Computed values

Formula, Symmetry, Theory, Remark, Mixing enthalpy with respect to Fmmm CsRbAs3 and Fmmm CsKAs3 [meV atom⁻¹]
ordered CsK0.5Rb0.5As3, Fmm2, PET-MAD-S 1.6 (machine-learned potential), doubtful: the cell and its end members may not have kept one structure, 1.264